Calculated properties

crystal & space group & case & theory & remark & result & expt. \\
\hline
Heusler MnNi$_{2}$Sb & Fm$\bar{3}$m & - & DFT (PBE) & - & D(E) averaged from about 0.4 eV below to about 0.4 eV above E$_{F}$ 0.567 states/eV per atom; spin polarization P close to the Fermi level -10.13 %; maximum atom-resolved spin moment 3.512 μ_B & - \\
FeB-type TiSi & - & neutral C interstitial ($\mathrm{C_{i}}$), supercell size: 32 atoms & r2SCAN meta-GGA & - & D(E) averaged from about 0.4 eV below to about 0.4 eV above E$_{F}$ 0.398 states/eV per atom & - \\
Ni$_{2}$SbTe$_{2}$ & P6$_{3}$/mmc & neutral H interstitial ($\mathrm{H_{i}}$), supercell size: 30 atoms & DFT-LDA & - & D(E) averaged from about 0.4 eV below to about 0.4 eV above E$_{F}$ 0.537 states/eV per atom & - \\
Sc$_{2}$NiAl$_{3}$ & P$\bar{3}$m1 & - & DFT (PBE) & - & D(E) averaged from about 0.4 eV below to about 0.4 eV above E$_{F}$ 0.394 states/eV per atom & - \\
beta-LiPb & Pm-3m & - & DFT (PBE) & - & D(E) averaged from about 0.4 eV below to about 0.4 eV above E$_{F}$ 0.363 states/eV per atom & - \\
TiCrC$_{2}$ & R$\bar{3}$m & neutral Ti-on-Cr antisite ($\mathrm{Ti_{Cr}}$), supercell size: 28 atoms & WC & - & D(E) averaged from about 0.4 eV below to about 0.4 eV above E$_{F}$ 0.519 states/eV per atom & - \\
Ta$_{3}$CN$_{2}$ & Cm & P substituting for N ($\mathrm{P_{N}}$) (site 1 of 2), substituted fraction x = 1/12 & r2SCAN meta-GGA & - & D(E) averaged from about 0.4 eV below to about 0.4 eV above E$_{F}$ 0.415 states/eV per atom & - \\
L10 PdPt & - & neutral vacant Pt site ($\mathrm{Va_{Pt}}$), supercell size: 32 atoms & DFT (PBE) & doubtful & D(E) averaged from about 0.4 eV below to about 0.4 eV above E$_{F}$ 1.571 states/eV per atom & - \\
Ta$_{3}$Nb$_{3}$HgSn & R3 & - & DFT (PBE) & - & D(E) averaged from about 0.4 eV below to about 0.4 eV above E$_{F}$ 1.176 states/eV per atom; ΔH$_{mix}$ relative to Nb$_{6}$HgSn (Pm$\bar{3}$) and Ta$_{6}$HgSn (Pm$\bar{3}$) -3.277 meV per atom & - \\
CoNi$_{3}$Si$_{8}$ & Pm$\bar{3}$m & - & DFT-LDA & - & D(E) averaged from about 0.4 eV below to about 0.4 eV above E$_{F}$ 0.216 states/eV per atom & - \\
NbWS$_{4}$ & P$\bar{6}$m2 & neutral W-on-Nb antisite ($\mathrm{W_{Nb}}$), supercell size: 24 atoms & optB86b-vdW & - & D(E) averaged from about 0.4 eV below to about 0.4 eV above E$_{F}$ 0.285 states/eV per atom & - \\
In$_{3}$GaSb$_{3}$N & Pm & - & r2SCAN meta-GGA & - & D(E) averaged from about 0.4 eV below to about 0.4 eV above E$_{F}$ 0.163 states/eV per atom & - \\
ZrMoN2 & P-6m2 & - & DFT (PBEsol) & - & D(E) averaged from about 0.4 eV below to about 0.4 eV above E$_{F}$ 0.410 states/eV per atom & - \\
W₂NbHfC₃ & R3m, No. 160 & Ti_Nb center, 1 out of 4 & DFT (PBE) & - & D(E) averaged from about 0.4 eV below to about 0.4 eV above E$_{F}$ 0.304 states/eV per atom & - \\
Fe & I4/mmm & - & DFT (PBE) & - & D(E) averaged from about 0.4 eV below to about 0.4 eV above E$_{F}$ 1.273 states/eV per atom; maximum atom-resolved spin moment 1.586 μ_B & Fe (γ, Fm-3m): ordered moment = 0.7 μB (for Fe, neutron diffraction) \\
Si$_{4}$Ge$_{3}$C & P$\bar{4}$3m & - & PBE+D3(BJ) & - & D(E) averaged from about 0.4 eV below to about 0.4 eV above E$_{F}$ 0.097 states/eV per atom & - \\